Computed values

When a (041)-oriented Hf2Cu2Ga3 surface in Cmcm, orthorhombic is calculated with r2SCAN, the surface energy is 1.78 J/m².